Calculated properties

Calculations on a pair made of the O vacancy and Ga replacing Sn in rutile SnO2 (P4_2/mnm, #136) (charge +2, spin 1/2, about Cs symmetry, nucleus: Sn with 6 O at 2.04 to 2.10 Å, 4.85 Å from the atom with the most spin, mean of 2 alike) with PBEsol on HSE06 geometries (remark: the isotropic part lacks core polarization) yield a Fermi contact term of the ¹¹⁹Sn hyperfine interaction of 21.4 MHz and an anisotropic ¹¹⁹Sn hyperfine coupling constant b (A∥ = a + 2b) of -0.21 MHz.

Calculations on a pair made of the Ga vacancy and Sn replacing Ga in GaAs (charge 0, spin 1, about Cs symmetry, nucleus: Sn with 4 As at 2.58 to 2.61 Å, part of the defect, 5.93 Å from the atom with the most spin) with r2SCAN on HSE06 geometries (remark: probably depends on the cell's size; the isotropic part lacks core polarization) yield a Fermi contact term of the ¹¹⁹Sn hyperfine interaction of -27.1 MHz and an anisotropic ¹¹⁹Sn hyperfine coupling constant b (A∥ = a + 2b) of -5.34 MHz.

With hybrid DFT (HSE06), we obtain for a pair made of the O self-interstitial and Sn replacing In in c-In2O3 (charge 0, spin 1/2, on the In site with 6 O at a mean 2.19 Å, about C1 symmetry, nucleus: Sn with 7 O at 2.04 to 2.22 Å, part of the defect, 2.04 Å from the atom with the most spin) (remark: this charge is never the stable one; the isotropic part lacks core polarization) a Fermi contact term of the ¹¹⁹Sn hyperfine interaction of 310 MHz and an anisotropic ¹¹⁹Sn hyperfine coupling constant b (A∥ = a + 2b) of 8.79 MHz.

Calculations on a pair made of Sn replacing Hf and Sn replacing Hf in monoclinic HfO2 (charge +1, spin 1/2, about C1 symmetry, nucleus: Sn with 6 O at 2.03 to 2.20 Å, part of the defect, 3.88 Å from the atom with the most spin) with DD-PBE0 on HSE06 geometries (remark: the isotropic part lacks core polarization) yield a Fermi contact term of the ¹¹⁹Sn hyperfine interaction of 18.0 MHz and an anisotropic ¹¹⁹Sn hyperfine coupling constant b (A∥ = a + 2b) of 0.45 MHz.

With DD-PBE0 on HSE06 geometries, we obtain for a pair made of a Sn substitutional and an O substitutional in diamond (C) (charge -1, spin 1/2, about C1 symmetry, nucleus: Sn with 1 O at 1.84 Å and 7 C at 1.92 to 2.56 Å, part of the defect, 2.52 Å from the atom with the most spin) (remark: the isotropic part lacks core polarization) a Fermi contact term of the ¹¹⁹Sn hyperfine interaction of 183 MHz and an anisotropic ¹¹⁹Sn hyperfine coupling constant b (A∥ = a + 2b) of -6.55 MHz.

Calculations on a pair made of the O self-interstitial and Sn replacing Ga in β-Ga2O3 (charge 0, spin 1/2, on the Ga site with 6 O at a mean 2.00 Å, about C1 symmetry, nucleus: Sn with 7 O at 2.04 to 2.20 Å, part of the defect, 2.2 Å from the atom with the most spin) with PBEsol on HSE06 geometries (remark: this charge is never the stable one; the isotropic part lacks core polarization) yield a Fermi contact term of the ¹¹⁹Sn hyperfine interaction of 251 MHz and an anisotropic ¹¹⁹Sn hyperfine coupling constant b (A∥ = a + 2b) of 7.24 MHz.

With r2SCAN on HSE06 geometries, we obtain for a pair made of interstitial Cr and a Sn substitutional in Si (charge +1, spin 5/2, about C2v symmetry, nucleus: Sn with 4 Si at 2.52 to 2.61 Å and 1 Cr at 2.84 Å, part of the defect, 2.84 Å from the atom with the most spin) (remark: the isotropic part lacks core polarization) a Fermi contact term of the ¹¹⁹Sn hyperfine interaction of 30.4 MHz and an anisotropic ¹¹⁹Sn hyperfine coupling constant b (A∥ = a + 2b) of -16.0 MHz.